Calculated properties

At the r2SCAN meta-GGA level, LaFeGe3 in No. 107 (-0.75% biaxial strain in the (001) plane) shows a DOS near E_F (about ±0.2 eV) of 0.474 states/eV per atom, an E_strain of 1.319 meV/atom and an average of the two in-plane principal stresses (tension taken as positive) of -1.543 GPa.
According to r2SCAN meta-GGA, ZrAuCu4 in No. 191 has a frequency of the lowest Γ-point optical mode (negative values denote imaginary frequencies) of 63.18 cm^-1.
At the HSE12s level, Nb4VRu in P4/mmm shows a calculated band gap of 0.00 eV.
According to DFT (PBEsol), Ca2SnGeP4 in No. 82 has an average volume per atom of 24.0 Å³ per atom.
At the r²SCAN+SOC level, AgLaCu in No. 129 (on the lattice of MgLaCu) shows a calculated band gap of 0.00 eV.
According to r2SCAN meta-GGA, AlB2PAs2 in Imm2 (+2% uniaxial strain along [010]) has an average volume per atom of 16.0 Å³ per atom.
According to SevenNet-0 (machine-learned potential), ordered W0.5Mo2.5Al in No. 115 has a frequency of the lowest Γ-point optical mode (negative values denote imaginary frequencies) of 112.7 cm^-1.
At the PET-OMat-S (machine-learned potential) level, Sc2AgAl in No. 123 shows a bulk modulus B_0 of 77 GPa.